We ran MACE-MPA-0 (machine-learned potential) on O6Sn2TiZr (space group Pmm2) (+3% uniaxial deformation along [001], cell otherwise fixed) and found that its strain energy is 1.818 meV atom⁻¹ and its σ (uniaxial, tension positive) is 1.287 GPa.

We ran DFT-r2SCAN on GeSi3 (space group P-4m2) (+3.6% biaxial strain parallel to (100), zero out-of-plane strain) and found that its strain energy is 35.92 meV atom⁻¹ and its mean in-plane stress σ∥ (positive = tensile) is 7.137 GPa.

We ran GFN1-xTB (tight binding) on Bi2Se (space group P-3m1) (+1.2% [11-20] uniaxial strain) (remark: doubtful: it relaxed to a cell whose proportions differ from the given one's by over 8%) and found that its strain energy is -21.53 meV atom⁻¹ and its σ (uniaxial, tension positive) is 0.281 GPa.

We ran SevenNet-l3i5 (machine-learned potential) on a sheet of HfS2Se2Sn (biaxial in-plane strain ε = -0.8%) and found that its strain energy is 1.155 meV atom⁻¹ and its avg. in-plane σ2D (tension > 0) is -0.580 N/m.